Calculated properties

Q: What does ωB97M-V//ωB97X-D3(BJ) give for the gas-phase dissociation CFClBr2⁺ (rearranged) → CFClBr + Br⁺ (remark: not checked against measurements)?
A: The energy change on dissociation at 0 K is 3.84 eV.

Task: estimate the ωB97M-V//ωB97X-D3(BJ) result for the gas-phase dissociation AlMe2(CH2tBu)⁻ → AlMe2 + CH2tBu⁻ (remark: not checked against measurements; the ion is at best metastable).
Answer: energy change on dissociation at 0 K 3.24 eV

Task: estimate the ωB97M-V//ωB97X-D3(BJ) result for the gas-phase dissociation Fe(OH)(Me-amd)⁺ → Fe(Me-amd) + OH⁺ (Me-amd: N,N'-dimethylacetamidinato) (remark: not checked against measurements; a ground state's spin is unsure).
Answer: energy change on dissociation at 0 K 10.57 eV

Q: What does ωB97M-V//ωB97X-D3(BJ) give for the gas-phase dissociation BMe2(PH3)⁻ → BMe(PH3)⁻ + CH3 (remark: not checked against measurements)?
A: The energy change on dissociation at 0 K is 4.16 eV.

Q: What does ωB97M-V//ωB97X-D3(BJ) give for the gas-phase dissociation WF6(NMe3)⁻ (in loosely held pieces) → WF5(NMe3)⁻ + F (remark: not checked against measurements)?
A: The energy change on dissociation at 0 K is 4.79 eV.

Q: What does ωB97M-V//ωB97X-D3(BJ) give for the gas-phase dissociation ZnCpMe⁻ (rearranged) → ZnMe⁻ + Cp (remark: not checked against measurements; the ion is at best metastable)?
A: The energy change on dissociation at 0 K is 2.03 eV.

Task: estimate the ωB97M-V//ωB97X-D3(BJ) result for the gas-phase dissociation Sn(tBu)(NMe2)⁻ → Sn(NMe2) + tBu⁻ (remark: not checked against measurements).
Answer: energy change on dissociation at 0 K 2.69 eV

Q: What does ωB97M-V//ωB97X-D3(BJ) give for the gas-phase dissociation BOI⁺ → BO + I⁺ (remark: not checked against measurements)?
A: The energy change on dissociation at 0 K is 3.03 eV.

Q: What does ωB97M-V//ωB97X-D3(BJ) give for the dissociation of GaCl₂(OCH₂CF₃)⁻ into GaCl(OCH₂CF₃)⁻ and Cl in the gas phase (remark: not checked against measurements)?
A: The energy change on dissociation at 0 K is 2.89 eV.

Task: estimate the ωB97M-V//ωB97X-D3(BJ) result for PtOCl₂⁺ → O⁺ + PtCl₂ in the gas phase (remark: not checked against measurements).
Answer: energy change on dissociation at 0 K 6.10 eV

Task: estimate the ωB97M-V//ωB97X-D3(BJ) result for the gas-phase dissociation InMe2(dmp)⁻ (rearranged) → InMe(dmp)⁻ + CH3 (dmp: 3-dimethylaminopropyl) (remark: not checked against measurements; the ion is at best metastable; a dipole-bound anion wouldn't show in this basis).
Answer: energy change on dissociation at 0 K 1.59 eV

Q: What does ωB97M-V//ωB97X-D3(BJ) give for the dissociation of rearranged MnOCl₂⁺ into MnOCl and Cl⁺ in the gas phase (remark: not checked against measurements; spin-contaminated)?
A: The energy change on dissociation at 0 K is 5.45 eV.

Task: estimate the ωB97M-V//ωB97X-D3(BJ) result for the gas-phase dissociation SiH2Br⁺ → SiH2 + Br⁺ (remark: not checked against measurements).
Answer: energy change on dissociation at 0 K 6.87 eV

Task: estimate the ωB97M-V//ωB97X-D3(BJ) result for the gas-phase dissociation SnCl2(NMe2)⁺ → SnCl(NMe2)⁺ + Cl (remark: not checked against measurements; a structure keeps a stray imaginary mode).
Answer: energy change on dissociation at 0 K 2.08 eV

Task: estimate the ωB97M-V//ωB97X-D3(BJ) result for the gas-phase dissociation ReO(NMe2)⁻ → ReO + NMe2⁻ (remark: not checked against measurements; a ground state's spin is unsure; lacks the spin-orbit correction).
Answer: energy change on dissociation at 0 K 4.54 eV

Task: estimate the ωB97M-V//ωB97X-D3(BJ) result for the gas-phase dissociation MoCpCl(CO)2⁻ → MoCp(CO)2⁻ + Cl (remark: not checked against measurements).
Answer: energy change on dissociation at 0 K 4.62 eV